DFT results

P on the C site in cubic dititanium carbide (with 12.5% phosphorus) was studied in BEEF-vdW, where its DOS within ~0.4 eV of EF equals 0.649 states/eV per atom.
As on the Si site in tetragonal V5MnSi2 in P-4m2 (on 1 of 8 sublattice sites) was studied in DFT-r2SCAN, where its substitutional energy equals 0.08 eV.
Within DFT-HSE06, the (100) surface plane of tetragonal K2LiScCl6 in I4/m (slab thickness = 10.3 Å) is found to have a mean nearest-neighbor separation of 2.533 Å, a geometric slab thickness excluding atomic radii of 10.00 Å and a minimum nearest-neighbour distance of 2.215 Å.
Within DFT-r2SCAN, a neutral La-site vacancy (next to 1 La, 12 Ni and 3 Y) in monoclinic La3YNi8 in Cm (simulation box of 36 atoms) is found to have an average outward movement of the atoms coordinating the defect site of -0.110 Å and a largest displacement of a host atom of 0.747 Å.
The (010) surface plane of monoclinic AgAuS2 in C2/m (slab thickness = 7.2 Å) was studied in DFT-r2SCAN, where its DOS within ~0.2 eV of EF equals 0.463 states/eV per atom.
Within DFT-r2SCAN, a neutral S-site vacancy (site 1 of 2) in orthorhombic BaCu2S2 (vs. pure elements, 40 atoms/cell) is found to have a formation enthalpy of 3.63 eV.
Within r²SCAN+D3(BJ), a neutral Ga-on-Se antisite (site 2 of 3) in trigonal In4Ga2Te3Se3 in P3m1 (simulation box of 36 atoms) is found to have an average outward movement of the atoms coordinating the defect site of 0.089 Å and a largest displacement of a host atom of 0.160 Å.
A neutral P interstitial in MnPt5P in P4/mmm (28-atom cell) was studied in DFT-HSE06, where its DOS within ~0.4 eV of EF equals 0.217 states/eV per atom, its spin polarization around the Fermi energy equals -8.10 %, its net magnetic moment of the simulation cell (spin only) equals 18.86 μ_B and its max. atomic spin moment ms equals 4.411 μ_B.